Computed values

We ran r²SCAN on HSE06 geometries on In on Si's site next to interstitial O in diamond cubic Si (space group Fd-3m) (charge 0, spin 1/2, about Cs symmetry, nucleus: Si with 4 Si at 2.35 to 2.37 Å, 3.73 Å from the atom with the most spin, mean of 2 alike) (remark: the isotropic part lacks core polarization) and found that its isotropic hyperfine constant a(²⁹Si) is -21.4 MHz and its anisotropic ²⁹Si hyperfine constant b (A∥ = a + 2b) is -4.52 MHz. When Cl on C's site in 4H-SiC (space group P63mc) (4H polytype, charge +2, spin 1/2, on the hexagonal site of C, about Cs symmetry, nucleus: Si with 3 C at 1.83 Å, 1 Cl at 2.50 Å and 3 Si at 2.62 to 2.63 Å, with the most spin) is calculated with HSE06 (remark: the isotropic part lacks core polarization), the isotropic hyperfine constant a(²⁹Si) is -123 MHz and the anisotropic ²⁹Si hyperfine constant b (A∥ = a + 2b) is -46.0 MHz. When the V_{O} defect in hafnon (hafnium silicate) (charge -1, spin 1/2, about Cs symmetry, nucleus: Si with 4 O at 1.59 to 1.64 Å, 3.16 Å from the atom with the most spin) is calculated with r²SCAN on HSE06 geometries (remark: this charge is never the stable one; the isotropic part lacks core polarization), the isotropic hyperfine constant a(²⁹Si) is -25.7 MHz and the anisotropic ²⁹Si hyperfine constant b (A∥ = a + 2b) is -1.84 MHz. We ran PBEsol on HSE06 geometries on the (C_{N} + C_{Si}) complex in beta-silicon nitride (charge +2, spin 1/2, on the N site with 3 Si at a mean 1.73 Å, about Cs symmetry, nucleus: Si with 4 N at 1.71 to 1.80 Å, 4.1 Å from the atom with the most spin, mean of 2 alike) (remark: the isotropic part lacks core polarization) and found that its isotropic hyperfine constant a(²⁹Si) is -12.9 MHz and its anisotropic ²⁹Si hyperfine constant b (A∥ = a + 2b) is -1.41 MHz. When the (C_{Si} + Mg_{Si}) complex in alpha-quartz silica (charge -1, spin 1/2, about C1 symmetry, nucleus: Si with 4 O at 1.56 to 1.65 Å, 4.66 Å from the atom with the most spin) is calculated with PBEsol on HSE06 geometries (remark: the isotropic part lacks core polarization), the isotropic hyperfine constant a(²⁹Si) is -0.34 MHz and the anisotropic ²⁹Si hyperfine constant b (A∥ = a + 2b) is -0.59 MHz. We ran HSE06 on the (N_{O} + Si_{Hf}) complex in monoclinic hafnium oxide (space group #14) (charge +2, spin 1/2, on the O site with 3 Hf at a mean 2.08 Å, about C1 symmetry, nucleus: Si with 4 O at 1.71 to 1.78 Å and 1 N at 1.82 Å, part of the defect, 1.82 Å from the atom with the most spin) (remark: the isotropic part lacks core polarization) and found that its isotropic hyperfine constant a(²⁹Si) is 25.3 MHz and its anisotropic ²⁹Si hyperfine constant b (A∥ = a + 2b) is -0.76 MHz. We ran PBEsol on HSE06 geometries on the O_{N} defect in sinoite (disilicon dinitride oxide) (charge -2, spin 1/2, about C1 symmetry, nucleus: Si with 1 O at 1.64 Å and 3 N at 1.71 to 1.73 Å, 3.17 Å from the atom with the most spin) (remark: this charge is never the stable one; the isotropic part lacks core polarization) and found that its isotropic hyperfine constant a(²⁹Si) is -53.0 MHz and its anisotropic ²⁹Si hyperfine constant b (A∥ = a + 2b) is -2.54 MHz.